Within GGA-PBEsol, PtPd3Ni4 [I4/mmm] (-3% biaxial strain in the (001) plane) is found to have a lattice constant a of 3.658 Å, a lattice constant c of 14.80 Å, a density of 12.56 g/cm³, a mean distance to the nearest neighbour of 2.586 Å, a shortest distance from Pd to its first shell of neighbours of 2.586 Å and a longest distance from Pd to its first shell of neighbours of 2.606 Å.
Al1 Te6 Y3 [R3̄] was studied in HSE, where its lattice constant a equals 7.467 Å, its lattice constant c equals 20.15 Å, its density equals 5.423 g/cm³, its mean distance to the nearest neighbour equals 2.894 Å, its shortest distance from Te to its first shell of neighbours equals 2.822 Å and its longest distance from Te to its first shell of neighbours equals 3.084 Å.
Within r²SCAN, ZrNi3Ge2Si2 [Pm] is found to have a lattice constant a of 5.062 Å, a lattice constant b of 3.779 Å, a lattice constant c of 6.116 Å, a density of 6.801 g/cm³, a mean distance to the nearest neighbour of 2.359 Å and a β of the conventional cell of 102.1 °.
Within r²SCAN, Fe1 Hf5 [C2/m] is found to have a lattice constant a of 10.68 Å, a lattice constant b of 3.222 Å, a lattice constant c of 7.382 Å, a density of 13.20 g/cm³, a mean distance to the nearest neighbour of 2.757 Å and a β of the conventional cell of 110.2 °.
Sb8 Se9 [R3̄m] (biaxially strained by +1% in the (0001) plane) was studied in r2SCAN+D3(BJ), where its lattice constant a equals 4.098 Å, its lattice constant c equals 97.30 Å, its density equals 5.930 g/cm³, its mean distance to the nearest neighbour equals 2.845 Å, its shortest distance from Se to its first shell of neighbours equals 2.799 Å and its longest distance from Se to its first shell of neighbours equals 3.005 Å.
La6 Se8 Y1 [Fm3̄m] was studied in GGA-PBEsol, where its lattice constant a equals 11.97 Å, its density equals 6.013 g/cm³ and its mean distance to the nearest neighbour equals 2.947 Å.
Au5 Cr3 [Cmmm] was studied in GGA-PBEsol (remark: not the ground state), where its lattice constant a equals 7.219 Å, its lattice constant b equals 8.444 Å, its lattice constant c equals 4.284 Å, its density equals 14.51 g/cm³, its mean distance to the nearest neighbour equals 2.739 Å and its shortest distance from Cr to its first shell of neighbours equals 2.673 Å.
Within GGA-PBEsol, Ti5Co4Ag [P4/mmm] (+0.5% uniaxial strain along [110]) is found to have a lattice constant a of 2.899 Å, a lattice constant c of 15.98 Å, a density of 7.207 g/cm³, a mean distance to the nearest neighbour of 2.559 Å, a shortest distance from Ag to its first shell of neighbours of 2.871 Å and a longest distance from Ag to its first shell of neighbours of 2.899 Å.
Within r2SCAN+D3(BJ), S8 Sn1 Ta1 W2 [P3m1] ([112̄0] axis strained uniaxially by +2%) is found to have a lattice constant a of 3.307 Å, a lattice constant c of 24.49 Å, a density of 6.531 g/cm³, a mean distance to the nearest neighbour of 2.455 Å, a shortest distance from Sn to its first shell of neighbours of 2.503 Å and a longest distance from Sn to its first shell of neighbours of 2.537 Å.
cubic perovskite SrFeO3 [Pm-3m] (spins parallel) was studied in GGA-PBEsol, where its lattice constant a equals 3.796 Å, its density equals 5.814 g/cm³ and its mean distance to the nearest neighbour equals 2.055 Å. In the lab, SrFeO3 (perovskite, Pm-3m) shows a = 3.869 Å (cubic or pseudocubic perovskite cell) and a density of 5.488 g/cm³ (from unit-cell volume).
Cd1 Pt2 Sc1 [P4/mmm] (20 GPa) was studied in r²SCAN, where its lattice constant a equals 3.307 Å, its lattice constant c equals 5.748 Å, its density equals 14.46 g/cm³, its mean distance to the nearest neighbour equals 2.741 Å, its shortest distance from Pt to its first shell of neighbours equals 2.737 Å and its longest distance from Pt to its first shell of neighbours equals 2.906 Å.
Within GGA-PBEsol, Ge2 Np1 Rh2 [I4/mmm] ([001] axis strained uniaxially by +1.5%) is found to have a lattice constant a of 4.030 Å, a lattice constant c of 10.58 Å, a density of 11.36 g/cm³, a mean distance to the nearest neighbour of 2.575 Å, a shortest distance from Rh to its first shell of neighbours of 2.438 Å and a longest distance from Rh to its first shell of neighbours of 2.438 Å.
Within HSE06+D3, In1 S2 Sb3 Te4 [Pm] (biaxially strained by +1% in the (001) plane) is found to have a lattice constant a of 7.271 Å, a lattice constant b of 4.163 Å, a lattice constant c of 10.31 Å, a density of 5.742 g/cm³, a mean distance to the nearest neighbour of 2.736 Å and a shortest distance from In to its first shell of neighbours of 2.514 Å.
Pb2Cd4Se3Te3 [Cm] (at 1.5 GPa) was studied in GGA-PBEsol, where its lattice constant a equals 7.270 Å, its lattice constant b equals 13.03 Å, its lattice constant c equals 8.441 Å, its density equals 6.732 g/cm³, its mean distance to the nearest neighbour equals 2.737 Å and its shortest distance from Se to its first shell of neighbours equals 2.616 Å.
Cd1 Cu1 Na1 S2 [P3m1] (6 GPa) was studied in HSE, where its lattice constant a equals 3.902 Å, its lattice constant c equals 6.951 Å, its density equals 4.765 g/cm³, its mean distance to the nearest neighbour equals 2.460 Å, its shortest distance from Cd to its first shell of neighbours equals 2.483 Å and its longest distance from Cd to its first shell of neighbours equals 2.516 Å.
stannite CZGeS ([001] axis strained uniaxially by +2%) was studied in HSE, where its lattice constant a equals 5.252 Å, its lattice constant c equals 10.92 Å, its density equals 4.335 g/cm³, its mean distance to the nearest neighbour equals 2.272 Å, its shortest distance from Cu to its first shell of neighbours equals 2.313 Å and its longest distance from Cu to its first shell of neighbours equals 2.313 Å. In the lab, unstrained Cu2ZnGeS4 (I-42m) shows a = 5.342 Å (reported as stannite, Cu/Zn disorder likely, X-ray diffraction). In the lab, unstrained Cu2ZnGeS4 (stannite, I-42m) shows a density of 4.354 g/cm³ (300 K, X-ray).
Within r²SCAN, Pb2ZnGe2O7 [P-421m] (at 6 GPa) is found to have a lattice constant a of 8.041 Å, a lattice constant c of 5.290 Å, a density of 7.157 g/cm³, a mean distance to the nearest neighbour of 1.851 Å, a shortest distance from O to its first shell of neighbours of 1.717 Å and a longest distance from O to its first shell of neighbours of 1.930 Å.
Within HSE, Ag1 Li1 Sc2 Te4 [Ima2] is found to have a lattice constant a of 9.910 Å, a lattice constant b of 9.894 Å, a lattice constant c of 8.701 Å, a density of 5.568 g/cm³ and a mean distance to the nearest neighbour of 2.819 Å.
Within r²SCAN, RuCoCu2Al2 [Fmm2] is found to have a lattice constant a of 4.660 Å, a lattice constant b of 8.709 Å, a lattice constant c of 7.741 Å, a density of 7.211 g/cm³ and a mean distance to the nearest neighbour of 2.379 Å.
Within HSE06+D3, C₆H₇N₃OS [P2₁/c] (2 GPa) is found to have a lattice constant a of 10.76 Å, a lattice constant b of 5.341 Å, a lattice constant c of 11.78 Å, a density of 1.672 g/cm³, a mean distance to the nearest neighbour of 1.144 Å and a shortest distance from O to its first shell of neighbours of 1.251 Å.
Within r²SCAN, F3 In1 Nb1 [Pm3̄m] is found to have a lattice constant a of 4.293 Å, a density of 5.554 g/cm³ and a mean distance to the nearest neighbour of 2.325 Å.
HfTi2VO8 [C222] was studied in r²SCAN, where its lattice constant a equals 5.425 Å, its lattice constant b equals 9.700 Å, its lattice constant c equals 5.428 Å, its density equals 5.270 g/cm³ and its mean distance to the nearest neighbour equals 1.947 Å.
TaCoNi2Al4 [P4/mmm] was studied in GGA-PBEsol, where its lattice constant a equals 3.952 Å, its lattice constant c equals 6.631 Å, its density equals 7.458 g/cm³ and its mean distance to the nearest neighbour equals 2.528 Å.
Within HSE06+D3, elemental nitrogen [P6₃/mmc] (0.5 GPa) is found to have a lattice constant a of 3.542 Å, a density of 1.179 g/cm³, a mean distance to the nearest neighbour of 1.102 Å, a shortest distance from N to its first shell of neighbours of 1.102 Å and a longest distance from N to its first shell of neighbours of 1.102 Å. Experiment gives N2 (hcp, P63/mmc) at ambient pressure a = 4.04, c = 6.6 Å (40 K). Experiment gives N2 (β, hexagonal, P63/mmc) at ambient pressure a density of 0.995 g/cm³ (X-ray).